We ran DFT (PBEsol) on the neutral niobium vacancy (site 1 of 5) in Nb₁₂PtSn₃ in Pmmm, #47 (32-atom cell) and found that its D(E) averaged from about 0.4 eV below to about 0.4 eV above EF is 0.957 states/eV per atom.
We ran HISS on LaCuO₃ in R3̄c, #167 and found that its D(E) averaged from about 0.4 eV below to about 0.4 eV above EF is 0.165 states/eV per atom.
We ran r2SCAN meta-GGA on CaAg₆Ga₄ in P6̄m2, #187 and found that its D(E) averaged from about 0.4 eV below to about 0.4 eV above EF is 0.329 states/eV per atom.
When Fe₂TlS₂ in I4/mmm, #139 is calculated with HSE06 hybrid DFT, the D(E) averaged from about 0.4 eV below to about 0.4 eV above EF is 0.269 states/eV per atom.
When the neutral cobalt vacancy (12-fold site) in Co₆ZrSi₄ in P6̄m2, #187 (33-atom cell) is calculated with DFT-LDA, the D(E) averaged from about 0.4 eV below to about 0.4 eV above EF is 0.676 states/eV per atom.
We ran HSE06 hybrid DFT on a neutral lead-on-sodium antisite in NaIrPb₂O₆ in R3, #146 (40-atom cell) and found that its D(E) averaged from about 0.4 eV below to about 0.4 eV above EF is 0.263 states/eV per atom.
We ran r2SCAN meta-GGA on W₄Ni₉ in R3̄m, #166 and found that its D(E) averaged from about 0.4 eV below to about 0.4 eV above EF is 1.099 states/eV per atom.
When the neutral barium vacancy in Ba₂Ag₄SbAs₃ in P4̄m2, #115 (30-atom cell) is calculated with HSE06 hybrid DFT (remark: doubtful: the average over energy may be far from the value at the Fermi level itself, and can even change the other way), the D(E) averaged from about 0.4 eV below to about 0.4 eV above EF is 0.334 states/eV per atom.
We ran AM05 on the neutral zinc self-interstitial in SrZn₄Ge₃ in P4/mmm, #123 (32-atom cell) and found that its D(E) averaged from about 0.4 eV below to about 0.4 eV above EF is 0.231 states/eV per atom.
When W substituting for Mn (next to 3 Hf, 6 Mn and 3 Ti) in HfTi2Mn8Zn in P3m1 (12.5% W) is calculated with HSE06 hybrid DFT, the D(E) averaged from about 0.4 eV below to about 0.4 eV above EF is 0.659 states/eV per atom.
When the neutral nitrogen vacancy (site 5 of 7) in InGa₇N₇As in Pm, #6 (32-atom cell) is calculated with r2SCAN+SOC, the D(E) averaged from about 0.4 eV below to about 0.4 eV above EF is 0.113 states/eV per atom.
When a cadmium substitutional on aluminum (site 3 of 3) in Sr₂Au₃AgAl₄ in C222, #21 (1 in 12) is calculated with r2SCAN meta-GGA, the D(E) averaged from about 0.4 eV below to about 0.4 eV above EF is 0.447 states/eV per atom.
We ran DFT (PBEsol) on Mo₆NiGa in Pm3̄, #200 and found that its D(E) averaged from about 0.4 eV below to about 0.4 eV above EF is 0.774 states/eV per atom.
We ran HISS on HfTiV₈Si₆ in C2, #5 and found that its D(E) averaged from about 0.4 eV below to about 0.4 eV above EF is 0.487 states/eV per atom.
When Sc₄Ta₂BC₃ in P1, #1 is calculated with DFT (PBEsol), the D(E) averaged from about 0.4 eV below to about 0.4 eV above EF is 0.480 states/eV per atom, the shear modulus (VRH average) is 99.15 GPa, the polycrystalline Young's modulus (Hill) is 239.9 GPa, the maximum phonon frequency at Γ (simulation cell) is 686.0 cm⁻¹, the mixing energy relative to Sc₂TaC₂ and Sc₂TaB₂ in the C2/c structure is -2.190 meV atom⁻¹ and the νH is 0.210.
We ran optB86b-vdW on a cobalt substitutional on nickel in NbNi₂Al₅ in C2/m, #12 (1 in 8) and found that its D(E) averaged from about 0.4 eV below to about 0.4 eV above EF is 0.318 states/eV per atom.
When a zinc substitutional on gallium (14-fold site) in Ir₃PtGa₄ in P4/mmm, #123 (1 in 16) is calculated with DFT (PBEsol), the D(E) averaged from about 0.4 eV below to about 0.4 eV above EF is 0.265 states/eV per atom.
When a tin substitutional on copper in Pt₇Cu in Fm3̄m, #225 (25% Sn) is calculated with HISS (remark: doubtful), the D(E) averaged from about 0.4 eV below to about 0.4 eV above EF is 0.750 states/eV per atom.
We ran vdW-DF-C09 on the neutral zirconium vacancy (site 3 of 3) in Zr₁₀Ga₆N in P3̄1m, #162 (34-atom cell) and found that its D(E) averaged from about 0.4 eV below to about 0.4 eV above EF is 0.837 states/eV per atom.
We ran DFT-LDA on the neutral aluminum vacancy (14-fold site) in Rh₂CoAl₃ in P4/mmm, #123 (24-atom cell) and found that its D(E) averaged from about 0.4 eV below to about 0.4 eV above EF is 0.292 states/eV per atom, its net spin magnetization integrated over the cell is 0.000 μ_B and its largest on-site spin moment is 0.000 μ_B.
When La₂CuZn₄Ga₃ in C222, #21 is calculated with r2SCAN meta-GGA, the D(E) averaged from about 0.4 eV below to about 0.4 eV above EF is 0.438 states/eV per atom.
We ran HISS on a neutral copper-on-zinc antisite (site 3 of 3) in Cu₆Zn₆In in C2/m, #12 (26-atom cell) and found that its D(E) averaged from about 0.4 eV below to about 0.4 eV above EF is 0.188 states/eV per atom.
We ran HSE06 hybrid DFT on a platinum substitutional on palladium in ScPdP in P31m, #157 (1 in 9) (remark: doubtful: the average over energy may be far from the value at the Fermi level itself, and can even change the other way) and found that its D(E) averaged from about 0.4 eV below to about 0.4 eV above EF is 0.117 states/eV per atom.
We ran HSE12s on Sc₆SnGeS₄ in C2/m, #12 and found that its D(E) averaged from about 0.4 eV below to about 0.4 eV above EF is 0.414 states/eV per atom.
When a rhenium substitutional on tin in NiAs-type AuSn (1 in 16) is calculated with v2-sregTM, the D(E) averaged from about 0.4 eV below to about 0.4 eV above EF is 0.417 states/eV per atom, the degree of spin polarisation around EF is -4.40 % and the largest on-site spin moment is 2.158 μ_B.
When a neutral silicon-on-tin antisite (site 2 of 2) in SnSi₅ in P3m1, #156 (36-atom cell) is calculated with r2SCAN meta-GGA, the D(E) averaged from about 0.4 eV below to about 0.4 eV above EF is 0.070 states/eV per atom.
We ran HSEsol on a lead substitutional on magnesium in MgYAu₂ in P6₃/mmc, #194 (1 in 8) and found that its D(E) averaged from about 0.4 eV below to about 0.4 eV above EF is 0.425 states/eV per atom.
We ran vdW-DF3-opt2 on LaRuIn₅ in P4/mmm, #123 and found that its D(E) averaged from about 0.4 eV below to about 0.4 eV above EF is 0.456 states/eV per atom.
We ran r2SCAN-L on Hf₆C in P3̄1m, #162 and found that its D(E) averaged from about 0.4 eV below to about 0.4 eV above EF is 0.762 states/eV per atom.
We ran DFT (PBEsol) on a gallium substitutional on zinc in ZnSn₂ in I4/mcm, #140 (1 in 8) and found that its D(E) averaged from about 0.4 eV below to about 0.4 eV above EF is 0.437 states/eV per atom.
We ran v2-sregTM on a tin substitutional on tantalum (next to 4 Ga, 8 Ta and 3 Zr) in ZrTa₃Ga₂ in Fmm2, #42 (1 in 18) and found that its D(E) averaged from about 0.4 eV below to about 0.4 eV above EF is 0.491 states/eV per atom.
When Li₅Sc₃ in Cmmm, #65 is calculated with DFT (PBEsol), the D(E) averaged from about 0.4 eV below to about 0.4 eV above EF is 1.222 states/eV per atom, the shear modulus (VRH average) is 15.69 GPa, the polycrystalline Young's modulus (Hill) is 39.83 GPa, the νH is 0.269, the vL (polycrystal) is 5.402 km s⁻¹ and the polycrystalline transverse sound velocity is 3.037 km s⁻¹.